Formula; Case; Theory; Remark; Result
α-cristobalite SiO2(101) with a surface Si–CH3 density of 4.9 nm⁻²; "Sn atom (in C4H12N2Sn, which has no bond to the surface; bonded to 2 N) of reacted Sn(NMe2)4 (split into C7H21N3Sn (with CH3 from the slab, with no bond to the surface) and C2H6N (on Si)), coverage 0.61 per nm²"; PBEsol ΔSCF on r2SCAN+rVV10 geometries; "not checked against measurements; other products may be lower"; core-level Sn 3d5/2 binding-energy shift (relative to Sn bonded to 4 N in gaseous Sn(NMe2)4) -1.34 eV
pristine Rh(111); Sn atom (bonded to 4 N, and to 2 Rh of the surface) of intact adsorbed Sn(NMe2)4, coverage 1.01 per nm²; PBEsol ΔSCF on r2SCAN+rVV10 geometries; "not checked against measurements; partly dissociated, with a bond stretched by over 18%; at best metastable, as a reacted form is lower"; core-level Sn 3d5/2 binding-energy shift (relative to Sn bonded to 4 N in gaseous Sn(NMe2)4, after adding the adsorbate-free surface's work function) -1.05 eV
gaseous tetrakis(ethylmethylamido)tin (Sn(NEtMe)4); Sn atom (bonded to 4 N), isolated molecule; HSE06 ΔSCF on r2SCAN+rVV10 geometries; -; core-level Sn 3d5/2 binding-energy shift (relative to Sn bonded to 4 C in gaseous SnMe4) 0.22 eV
bare Ir(111); "Sn atom (in C6H18N3Sn; bonded to 3 N, and to Ir of the surface) of reacted Sn(NMe2)4 (split into C6H18N3Sn (on Ir) and C2H6N (on Ir)), coverage 0.98 per nm²"; RPBE ΔSCF on r2SCAN+rVV10 geometries; "not checked against measurements; other products may be lower"; core-level Sn 3d5/2 binding-energy shift (relative to Sn bonded to 4 N in gaseous Sn(NMe2)4, after adding the adsorbate-free surface's work function) -0.28 eV
Ru(0001) surface with a 1/4 ML p(2×2) oxygen adlayer in hcp hollow sites; Sn atom (bonded to O of the surface) of reacted SnCl4 (split into Cl3Sn (on O and Ru) and Cl (on Ru)), coverage 0.99 per nm²; PBEsol ΔSCF on r2SCAN+rVV10 geometries; "not checked against measurements; other products may be lower"; work-function-corrected Sn 3d5/2 binding energy shift vs. Sn with 4 bonded Cl neighbours in SnCl4 vapour (Φ of the adsorbate-free surface added) -3.00 eV
fluorinated rutile SnO2(110) slab with 4.7 singly coordinated and 4.7 bridge-bonded F atoms per nm² of surface; "surface Sn atom (bonded to F and 5 O; 1.9 Å below the surface's top heavy atom; one of 6 alike)"; PBEsol ΔSCF on r2SCAN+rVV10 geometries; its lab check passed, but had no case like this; Sn 3d5/2 core-level shift with respect to the substrate line -0.09 eV
gaseous tetrakis(dimethylamido)tin (Sn(NMe2)4); Sn atom (bonded to 4 N), isolated molecule; r2SCAN ΔSCF on r2SCAN+rVV10 geometries; -; "core-level Sn 3d5/2 binding-energy shift (relative to Sn bonded to 4 C in gaseous SnMe4) 0.20 eV; initial-state part of the Sn 3d5/2 shift (relative to Sn bonded to 4 C in gaseous SnMe4) 0.43 eV; final-state (screening) part of the Sn 3d5/2 shift (relative to Sn bonded to 4 C in gaseous SnMe4) -0.23 eV"